First-principles data

orthorhombic Tl₂CdFeF₆ (Immm) | r2SCAN+U | effective mass of electrons 0.57 m0
Cu2HfS3 (C2/m) | DFT-r2SCAN | effective mass of electrons 0.81 m0
PdC8O2N2H10I2 (P-1) | r2SCAN+rVV10 | effective mass of electrons 2.10 m0
orthorhombic CsTlBr₄ (P2₁2₁2₁) | r2SCAN+rVV10 | effective mass of electrons 0.79 m0
K2SrUTe4 (P2/m) | r2SCAN+rVV10 | effective mass of electrons 3.30 m0
MgPuCl6 (C2/m) | r2SCAN+rVV10 | effective mass of electrons 18.00 m0
trigonal K₃PbCd₂F₉ (P3̄m1) | DFT-r2SCAN | effective mass of electrons 0.54 m0
H14SiC4N2F6 (P-1) | r2SCAN+rVV10 | effective mass of electrons 1.60 m0
rhombohedral Rb₂Pt(IO₃)₆ (R3̄) | DFT-r2SCAN | effective mass of electrons 17.00 m0
rhombohedral Ni₂MnTi₃(PO₄)₆ (R3) | r2SCAN+U | effective mass of electrons 34.00 m0
tetragonal KYCu₂O₄ (P4/mmm) | DFT-r2SCAN | effective mass of electrons 0.84 m0
trigonal CsNaAsH (P3m1) | r2SCAN+rVV10 | effective mass of electrons 0.31 m0
orthorhombic La₂AgAlS₅ (Cmc2₁) | DFT-r2SCAN | effective mass of electrons 1.10 m0
CuFeCm2O6 (P21/c) | r2SCAN+U | effective mass of electrons 2.10 m0
spinel CoMn₂O₄ | r2SCAN+U | effective mass of electrons 1.20 m0
tetragonal Ca₂AlRuO₆ (P4/mmm) | DFT-r2SCAN | effective mass of electrons 1.90 m0
AgHf2TeO8 (Cmmm) | DFT-r2SCAN | effective mass of electrons 2.80 m0
orthorhombic Li₇N₂Br (Cmmm) | DFT-r2SCAN | effective mass of electrons 0.38 m0
cubic Mg₆FeO₈ (Fm3̄m) | r2SCAN+U | effective mass of electrons 1.30 m0
monoclinic RbBeInF₆ (P2₁/m) | DFT-r2SCAN | effective mass of electrons 0.73 m0
triclinic C₉H₁₄AgN₃O₅ (P1̄) | r2SCAN+rVV10 | effective mass of electrons 17.00 m0
orthorhombic RaGdCuS₃ (Cmcm) | DFT-r2SCAN | effective mass of electrons 0.60 m0
C4H3ClO4 (P21/c) | r2SCAN+rVV10 | effective mass of electrons 8.80 m0
CuTaF6 (R-3) | DFT-r2SCAN | effective mass of electrons 6.50 m0